DFT results

At the a mean-field microkinetic model on rev-vdW-DF2 (worse than guessing on published processes) level, thermal ALD of Rh on Rh(111) from Rh(hfac)(CO)2, then HCHO (doses: 10 Pa for 2 s then 100 Pa for 10 s, with 5 s purges, hfac: hexafluoroacetylacetonate) (remark: this model missed its lab check; the model has no sink for the precursor's carbon, so any that stays limits growth; no growth of Rh, with solid C favoured; that may be false, as this functional puts deposition too far uphill) shows a net Rh growth per cycle at 100 °C of 0.00 atoms/nm² and a net Rh growth per cycle at 200 °C of 0.029 atoms/nm².